Computed values

Formula	Space group	System	Functional	Result
vacancy-ordered double perovskite Rb2SnBr6	Fm-3m	electrons	r2SCAN+SOC	Seebeck coefficient at 300 K and a carrier concentration of 1e+18 cm⁻³ -356 μV/K; Seebeck coefficient at 300 K and a carrier concentration of 1e+19 cm⁻³ -171 μV/K; Seebeck coefficient at 300 K and a carrier concentration of 1e+20 cm⁻³ -50 μV/K
HfSnSi₂O₇	C2, No. 5	-	r2SCAN	elastic stiffness C46 24.6 GPa